the (11-20) Zn2InSb2 surface (P-3m1, No. 164) (8.6 Å thin film) was studied in hybrid DFT (HSE06), where its electron work function equals 4.75 eV. Within hybrid DFT (HSE06), the (11-20) HfZrB4 surface (P6/mmm, No. 191) (6.3 Å thin film) is found to have an electron work function of 4.17 eV. Within DFT-PBEsol, the (101) Ti5Ru4Zn surface (P4/mmm, No. 123) (9.0 Å thin film) is found to have an electron work function of 3.82 eV. The (100) surface of PdAu2Zn6 (C2/m) (4.2 Å film) was studied in DFT (r2SCAN), where its electron work function equals 4.14 eV. A 2D sheet of Ge4S6TeSe was studied in DFT (LDA) (remark: doubtful), where its electron work function equals 5.60 eV. The (110) surface of Rh5CoAl4 (P4/mmm) (4.2 Å film) was studied in N12, where its electron work function equals 4.56 eV. Within hybrid DFT (HSE06), the (100) Sn4PSe3 surface (I4/mmm, No. 139) (8.7 Å thin film) is found to have an electron work function of 4.24 eV. the (010) Ba3Ge4 surface (Immm, No. 71) (5.0 Å thin film) was studied in HISS, where its electron work function equals 2.45 eV.